Calculated properties

## the reaction HCOOH* → HCO* + OH* on Mo(321) precovered with 2.4 (Cp) per nm², 1.67 nm² cell
RPBE//rev-vdW-DF2 results
remark: the layer has a lower arrangement that the search missed; the clean surface's cell may differ in width
energy of the transition state less that on the clean surface, both relative to the gas: 0.15 eV